Simulation summary

tetragonal Fe₃Co (P4/mmm), Pd_Co center, 12.5% Pd-doped / GGA-PBE / lattice constant a: 4.060 Å / lattice constant c: 2.855 Å / mean distance from the doped site to its 8 nearest neighbours: 2.552 Å / change in volume per atom: 1.687 %
orthorhombic BeHgZn₂Te₄ (Pmm2), Br_Te center (next to 2 Be and 2 Hg), 1/16 substitution / GGA-PBEsol / lattice constant a: 4.245 Å / lattice constant b: 4.243 Å / lattice constant c: 12.48 Å / mean distance from the doped site to its 4 nearest neighbours: 2.741 Å / change in volume per atom: 0.648 %
fluorite-type SrCl₂ / GGA-PBEsol / lattice constant a: 6.916 Å / density: 3.182 g/cm³ / mean distance to the nearest neighbour: 2.995 Å / mean distance from Sr to its 8 nearest neighbours: 2.995 Å; vs measured: a = 6.98 Å (C1 (fluorite or antifluorite type)), density 3.052 g/cm³ (fluorite, 300 K, X-ray density)
tetragonal ordered Ta₀.₅Nb₀.₅Al₃ (P4/mmm), Zn_Al center (next to 8 Al and 4 Ta), 16.7% Zn-doped / GGA-PBE / lattice constant a: 3.845 Å / lattice constant c: 8.654 Å / mean distance from the doped site to its 12 nearest neighbours: 2.820 Å / change in volume per atom: -0.051 %